Calculations on magnesium cyanamide (MgCN$_{2}$) (space group #194) ([1$\bar{1}$00] axis strained uniaxially by -2.4%) with HSE06 yield a unit-cell edge length a of 3.215 Å, a lattice parameter c of 9.431 Å, a ρ$_{calc}$ of 2.492 g/cm³, an average nearest-neighbour interatomic distance of 1.458 Å, a minimum first-shell distance around N of 1.221 Å and a distance from nitrogen to the furthest atom in its first coordination sphere of 1.221 Å.
With r2SCAN, we obtain for CSbTi$_{2}$ (space group #194) a unit-cell edge length a of 3.241 Å, a lattice parameter c of 13.12 Å, a ρ$_{calc}$ of 6.384 g/cm³ and an average nearest-neighbour interatomic distance of 2.343 Å.
Calculations on BaCa$_{2}$O$_{6}$Se (space group #148) (biaxially strained by +2% in the (0001) plane) with r2SCAN yield a unit-cell edge length a of 6.100 Å, a lattice parameter c of 13.64 Å, a ρ$_{calc}$ of 4.447 g/cm³, an average nearest-neighbour interatomic distance of 2.024 Å, a minimum first-shell distance around Se of 1.828 Å and a distance from selenium to the furthest atom in its first coordination sphere of 1.828 Å.
With HSE06, we obtain for ordered Zn$_{0.75}$Cd$_{0.25}$Te (space group #38) a unit-cell edge length a of 4.430 Å, a length of lattice vector b of 10.67 Å, a lattice parameter c of 10.90 Å, a ρ$_{calc}$ of 5.280 g/cm³ and an average nearest-neighbour interatomic distance of 2.676 Å.